Simulation summary

Calculations on an O atom (bonded to 1 In, 1 Ga and 2 Zn at 1.86 to 2.38 Å) in amorphous form of InGaZnO₄ (pristine structure from quench run 7) with r²SCAN with semicore states (remark: such values missed their lab check; a learned potential made the glass) yield a ¹⁷O C_Q of 3.85 MHz. Calculations on an O atom (bonded to 2 In and 1 Ga; 3.00 Å from the defect) at interstitial H (charge -1; as H on metal; nearest metals In at 1.9 Å, In at 2.3 Å, In at 2.9 Å, Ga at 3.1 Å and Ga at 3.4 Å) in amorphous InGaZnO_x (In/Ga/Zn molar ratio 10/1/1) with r2SCAN (remark: such values missed their lab check; a learned potential made the glass; usually not the lowest form at this charge) yield a ¹⁷O C_Q of 5.32 MHz and an electric field gradient asymmetry parameter of 0.60. With HSE06 on r²SCAN geometries, we obtain for an O atom (bonded to 3 In and 1 Zn; 3.94 Å from the defect) at an O vacancy (charge +2; the missing O was bonded to 1 In and 3 Zn; nearest metals Zn at 1.9 Å, In at 2.1 Å, Zn at 2.2 Å, Zn at 3.1 Å and Zn at 3.2 Å) in amorphous In-Zn oxide (In:Zn = 1:1) (remark: such values missed their lab check; a learned potential made the glass) a ¹⁷O C_Q of -2.71 MHz. With LAK on r²SCAN geometries, we obtain for an O atom (bonded to 4 Ga; 3.96 Å from the defect) at an O vacancy holding one H (charge +1; as H on metal; the missing O was bonded to 2 Ga and 1 Zn; nearest metals Ga at 1.9 Å, Ga at 2.0 Å, Ga at 3.2 Å, Ga at 3.3 Å and Zn at 3.5 Å) in gallium zinc oxide (amorphous, 5 Ga per 1 Zn) (remark: such values missed their lab check; a learned potential made the glass) a ¹⁷O C_Q of -2.71 MHz. With r2SCAN, we obtain for an O atom (bonded to 2 In and 2 Zn; 3.07 Å from the defect) (the higher in coupling of 2 such) at interstitial H (charge -1; as a hydroxyl; nearest metals Zn at 2.4 Å, In at 2.4 Å, In at 2.8 Å, Zn at 3.0 Å and In at 3.0 Å) in amorphous In-Zn oxide (In:Zn = 1:2) (remark: such values missed their lab check; a learned potential made the glass; it may ionize in a larger cell; metals trap two of the electrons, and in HSE06 such forms are almost never as stable as charge +1) a ¹⁷O C_Q of 2.55 MHz and an electric field gradient asymmetry parameter of 0.43. Calculations on an O atom (bonded to 2 Ga and 1 Zn; 3.89 Å from the defect) at interstitial H (charge -1; as a hydroxyl; nearest metals Zn at 2.6 Å, Zn at 2.6 Å, Zn at 2.6 Å, Zn at 2.7 Å and Zn at 2.7 Å) in gallium zinc oxide (amorphous, 2 Ga per 1 Zn) with r2SCAN (remark: such values missed their lab check; a learned potential made the glass; metals trap two of the electrons, and in HSE06 such forms are almost never as stable as charge +1; includes a lasting rearrangement of the glass) yield a ¹⁷O C_Q of -4.89 MHz and an electric field gradient asymmetry parameter of 0.73. Calculations on an O atom (bonded to 4 In at 2.11 to 2.28 Å) in amorphous form of In₂O₃ (pristine structure from quench run 2) with LAK on r²SCAN geometries (remark: such values missed their lab check; a learned potential made the glass) yield a ¹⁷O C_Q of 1.82 MHz. With LAK on r²SCAN geometries, we obtain for an O atom (bonded to 3 In and 1 Zn; to 2 In and 2 Zn without the defect; 3.86 Å from the defect) at interstitial H (charge -1; as a hydroxyl; nearest metals Zn at 2.7 Å, In at 2.8 Å, In at 2.8 Å, In at 2.8 Å and Zn at 2.9 Å) in amorphous InGaZnO_x (In/Ga/Zn molar ratio 5/1/3) (remark: such values missed their lab check; a learned potential made the glass; it may ionize in a larger cell; metals trap two of the electrons, and in HSE06 such forms are almost never as stable as charge +1; includes a lasting rearrangement of the glass) a ¹⁷O C_Q of 2.49 MHz.